According to r²SCAN, orthorhombic Sn6RhCa2 (No. 38) has a states at the Fermi level per eV per atom of its element (Ca 3d) of 0.39, a states at the Fermi level per eV per atom of its element (Rh 4d) of 0.74, a states at the Fermi level per eV per atom of its element (Sn 5s) of 0.038 and a states at the Fermi level per eV per atom of its element (Sn 5p) of 0.45. At the r²SCAN level, tetragonal CoYSb2 (No. 129) shows a states at the Fermi level per eV per atom of its element (Y 4d) of 0.31, a states at the Fermi level per eV per atom of its element (Co 3d) of 0.51, a states at the Fermi level per eV per atom of its element (Sb 5s) of 0.034 and a states at the Fermi level per eV per atom of its element (Sb 5p) of 0.26. At the r²SCAN level, CaLaPd2P2 (P-3m1) shows a states at the Fermi level per eV per atom of its element (Ca 3d) of 0.10, a states at the Fermi level per eV per atom of its element (La 5d) of 0.19, a states at the Fermi level per eV per atom of its element (La 4f) of 0.040, a states at the Fermi level per eV per atom of its element (Pd 4d) of 0.19 and a states at the Fermi level per eV per atom of its element (P 3p) of 0.25. According to r²SCAN, Nb3W2Mo (Imma) has a states at the Fermi level per eV per atom of its element (Nb 4d) of 0.39, a states at the Fermi level per eV per atom of its element (W 5d) of 0.51 and a states at the Fermi level per eV per atom of its element (Mo 4d) of 0.50. According to r²SCAN, monoclinic Bi2Pd5Se2 (No. 12) has a states at the Fermi level per eV per atom of its element (Pd 4d) of 0.27, a states at the Fermi level per eV per atom of its element (Bi 6s) of 0.032, a states at the Fermi level per eV per atom of its element (Bi 6p) of 0.44 and a states at the Fermi level per eV per atom of its element (Se 4p) of 0.43. According to r²SCAN, tetragonal ZnTi7 (No. 139) has a states at the Fermi level per eV per atom of its element (Ti 3d) of 1.07 and a states at the Fermi level per eV per atom of its element (Zn 3d) of 0.014. At the r²SCAN level, tetragonal Pd2ScSi2 (No. 139) shows a states at the Fermi level per eV per atom of its element (Sc 3d) of 0.80, a states at the Fermi level per eV per atom of its element (Pd 4d) of 0.39 and a states at the Fermi level per eV per atom of its element (Si 3p) of 0.34. According to r²SCAN, rhombohedral Rh3NiLa2 (No. 166) has a states at the Fermi level per eV per atom of its element (La 5d) of 0.28, a states at the Fermi level per eV per atom of its element (La 4f) of 0.046, a states at the Fermi level per eV per atom of its element (Ni 3d) of 0.71 and a states at the Fermi level per eV per atom of its element (Rh 4d) of 0.48. At the r²SCAN level, monoclinic Ga2La4P (No. 12) shows a states at the Fermi level per eV per atom of its element (La 5d) of 0.85, a states at the Fermi level per eV per atom of its element (La 4f) of 0.083, a states at the Fermi level per eV per atom of its element (Ga 4s) of 0.013, a states at the Fermi level per eV per atom of its element (Ga 4p) of 0.60 and a states at the Fermi level per eV per atom of its element (P 3p) of 0.085. At the r²SCAN level, tetragonal AlAu12Ag3 (No. 123) shows a states at the Fermi level per eV per atom of its element (Ag 4d) of 0.037, a states at the Fermi level per eV per atom of its element (Au 5d) of 0.10 and a states at the Fermi level per eV per atom of its element (Al 3p) of 0.45. According to r²SCAN, Y2Ag5Zn5 (Pmmm) has a states at the Fermi level per eV per atom of its element (Y 4d) of 1.24, a states at the Fermi level per eV per atom of its element (Ag 4d) of 0.049 and a states at the Fermi level per eV per atom of its element (Zn 3d) of 0.007. At the r²SCAN level, MnCoAl5 (P4/mmm) shows a states at the Fermi level per eV per atom of its element (Mn 3d) of 0.47, a states at the Fermi level per eV per atom of its element (Co 3d) of 0.40 and a states at the Fermi level per eV per atom of its element (Al 3p) of 0.16. According to r²SCAN, tetragonal CoMo2 (No. 140) has a states at the Fermi level per eV per atom of its element (Mo 4d) of 0.87 and a states at the Fermi level per eV per atom of its element (Co 3d) of 0.75. According to r²SCAN, orthorhombic Ni3Mn (No. 47) has a states at the Fermi level per eV per atom of its element (Mn 3d) of 0.24 and a states at the Fermi level per eV per atom of its element (Ni 3d) of 0.71. According to r²SCAN, orthorhombic Zn3Ba2Ge (No. 69) has a states at the Fermi level per eV per atom of its element (Ba 5d) of 0.51, a states at the Fermi level per eV per atom of its element (Zn 3d) of 0.004, a states at the Fermi level per eV per atom of its element (Ge 4s) of 0.016 and a states at the Fermi level per eV per atom of its element (Ge 4p) of 0.25. At the r²SCAN level, tetragonal AlCrMn2 (No. 123) shows a states at the Fermi level per eV per atom of its element (Mn 3d) of 0.60, a states at the Fermi level per eV per atom of its element (Cr 3d) of 0.95 and a states at the Fermi level per eV per atom of its element (Al 3p) of 0.21.